Computed values

EAM (force field) predicts that tetragonal Ti2Pt2CuPdAu2 (P-4m2, tetragonal) (1:1 superlattice) has a volume of 15.7 Å³ per atom.